Calculated properties

Task: estimate the rev-vdW-DF2//r²SCAN+rVV10 result for the reaction MoF6 → MoF5* + F* at a full inhibitor layer of acetylacetone (enol) (bound by Hacac → C5H7O2* + ½ H2; 3.4 per nm²) on clean TiN(100) surface (simulation cell cross-section 1.78 nm²) (remark: not checked against measurements; the top may be a constrained point on the way into the layer).
Answer: transition-state energy relative to the separated reactants -0.03 eV and ΔE‡ shift of the TS level by the inhibitor (inhibited − uninhibited, best site on each) 3.59 eV

Q: What does DFT-PBEsol give for the Σ73 (11 5 0)[001] symmetric tilt grain boundary in bcc W (remark: the same calculation in r2SCAN missed its lab check)?
A: The interfacial energy of the grain boundary is 2.920 J/m².

Task: estimate the ωB97M-V//ωB97X-D3(BJ) result for the gas-phase dissociation GaH2(OSiMe3)⁺ → GaH(OSiMe3)⁺ (rearranged) + H (remark: not checked against measurements).
Answer: 0 K dissociation energy 1.18 eV

Task: estimate the r²SCAN ΔSCF on r²SCAN+rVV10 geometries result for an N atom (bonded to 2 C and Si; accepting an H bond from O) of intact adsorbed SiMe2(NMe2)2 on amorphous InGaZnO4 with 6.9 OH groups/nm² (areal coverage of 0.86 per square nanometer) (remark: its lab check passed, but had no case like this; one small patch, and a learned potential made the glass; the surface is metastable, as it has a lower form; a bond of the surface opens).
Answer: N 1s XPS peak position on a binding-energy scale zeroed at the adsorbate-free surface's vacuum level and calibrated with one measured line 403.75 eV

Task: estimate the DFT-r2SCAN result for C_Si–Al_Si in alpha-quartz silicon(IV) oxide [P3221] (charge -1, C1 symmetry, local vibrational mode: the 5th highest of 5, in a phonon gap) (remark: its lab check passed, but had no case like this).
Answer: harmonic isotope shift ν(¹³C) − ν(¹²C) for substitution of the defect C atom -24.4 cm^-1

Q: What does DFT-r2SCAN give for a vanadium substitutional on zinc in zinc monoxide?
A: The unpaired electron count at charge +3 is 0.0, the unpaired electron count at charge +2 is 1, the unpaired electron count at charge +1 is 2, the μ_V in the PAW sphere at defect charge state q = +2 is 0.96 Bohr magnetons and the μ_V in the PAW sphere at defect charge state q = +1 is 1.82 Bohr magnetons.

Q: What does BEEF-vdW on rescaled rev-vdW-DF2 geometries give for the Si_Ni defect 2.1 Å beneath the Al/Ni-terminated (110) surface of NiAl (remark: the same calculation in rev-vdW-DF2 missed its lab check on pure metals)?
A: The substitution energy of Si for Ni relative to solid Si and ferromagnetic bulk Ni is 1.61 eV and the ΔE_seg (this site minus the equivalent site at 4.2 Å depth) is -0.51 eV.

Task: estimate the rev-vdW-DF2 result for an ordered monolayer of the phosphonic acid C4H11O3P (R-PO(OH)2 → RPO3H* + H*, R = butyl, H* on a surface anion) on alpha-phase Al2O3 with a clean exposed (0001) plane (coverage 3.41 molecules nm⁻², 2 per surface cell) (remark: protons moved, so the layer isn't quite the equation's product; includes a rearrangement of the surface).
Answer: number of gauche defects in the tails 0 per cell, mean molecule–substrate bond count 3 per molecule and avg. bond length, adsorbate O to substrate Al 1.88 Å

Task: estimate the B2GP-PLYP-D3(BJ)//ωB97X-D3(BJ) result for electron-attachment-induced NH2 loss from gas-phase ZrCl(NH2)3 giving ZrCl(NH2)2⁻ (remark: not checked against measurements).
Answer: thermodynamic energy threshold E_thr at 0 K 3.75 eV

Task: estimate the r²SCAN ΔSCF on HSE06 geometries result for a Si atom (bonded to 4 O at 1.60 to 1.65 Å; 2.3 Å from the defect's centre; 0.3 Å into the amorphous InGaZnO4 from the interface) at interstitial H (charge +1; 1.8 Å into the amorphous SiO2 from the interface) in a stack of amorphous SiO2 on amorphous InGaZnO4 (remark: atoms' shifts narrowly missed their lab check; one small model of the interface; includes a wider rearrangement of the stack; the frozen core made Si's shifts 12% too large in test molecules; includes this model's interface dipole).
Answer: core-level shift (CLS) of Si 2p from its mean binding energy inside the pristine (defect-free) amorphous SiO2 -0.39 eV

Task: estimate the HSE06 on r²SCAN+rVV10 geometries result for rock-salt AlN with 12.5% Zr substitution and 4.17% compensating cation vacancies (both per cation site) (stress-free, Al40Zr6N48 SQS supercell, one configuration) (remark: not checked against measurements).
Answer: valence band edge relative to the wurtzite VBM, with levels aligned at the anions 0.10 eV and lowest unoccupied level relative to that of the wurtzite phase, aligned at the anions -0.40 eV

Q: What does harmonic transition-state theory on rev-vdW-DF2 give for the dissociation of Ru(acac)2* into Ru(acac)* and acac* on the Ru(10-11) surface (acac: acetylacetonate) (remark: this method missed its lab check on barriers; no saddle, and the path may rise further)?
A: The log₁₀ of the forward rate constant k_f (s⁻¹) at 200 °C is 2.0, the log₁₀ of the forward rate constant k_f (s⁻¹) at 300 °C is 4.1 and the log₁₀ of the forward rate constant k_f (s⁻¹) at 400 °C is 5.6.

Task: estimate the PBE0-D3(BJ)//ωB97X-D3(BJ) result for dissociative ionization of gaseous ScCl2(SH) to ScCl2⁺ + SH + 2e⁻ by electron impact (remark: not checked against measurements).
Answer: thermodynamic energy threshold E_thr at 0 K 11.01 eV

Q: What does scalar-relativistic ωB97M-V give for a two-atom system of uncharged Kr and Sr in free space (lowest-energy state found, with respect to the isolated atoms) (remark: not checked against measurements)?
A: The interaction potential at an internuclear distance of 0.7 Å is 688.5 eV, the interaction potential at an internuclear distance of 0.8 Å is 434.6 eV, the interaction potential at an internuclear distance of 0.9 Å is 289.1 eV, the interaction potential at an internuclear distance of 1 Å is 197.9 eV, the interaction potential at an internuclear distance of 1.1 Å is 137.8 eV and the interaction potential at an internuclear distance of 1.2 Å is 97.51 eV.

Task: estimate the DFT-HSE06 result for a Zn_i center in 2H-molybdenum(IV) telluride [P63/mmc].
Answer: d_min(Zn–Te), q = +2 2.76 Å, d_min(Zn–Te), q = +1 2.77 Å and d_min(Zn–Te), q = 0 2.78 Å

Task: estimate the B3LYP-D4/C-PCM result for the 1st intermediate of Si-N cleavage by aq. OH⁻ (Si(OH)3-NHCH3, cluster model for SiCN) (3 further explicit waters, etchant at 1 mol/L, associative path; at this point: adduct).
Answer: r(Si–N_leaving) 1.770 Å